| Formula | System | Functional | Remark | Shortest edge of the pseudocubic cell [Å] | Middle edge of the pseudocubic cell [Å] | Longest edge of the pseudocubic cell [Å] |
|---|---|---|---|---|---|---|
| antipolar orthorhombic (Pbca) ZrO2 with Al on 12.5% of the cation sites and compensating vacancies on 3.12% of the O sites, with the dopants clustered on neighbouring sites | unstrained Zr<sub>28</sub>Al<sub>4</sub>O<sub>62</sub> supercell | r2SCAN+rVV10 | not checked against measurements | 4.987 | 5.014 | 5.221 |
| monoclinic P21/c ZrO<sub>2</sub> co-doped with Ge (6.25%) and Sn (6.25%) on the cation sublattice | σ = 0, single SQS configuration, Zr<sub>28</sub>Ge<sub>2</sub>Sn<sub>2</sub>O<sub>64</sub> | DFT-LDA | not checked against measurements | 5.073 | 5.115 | 5.287 |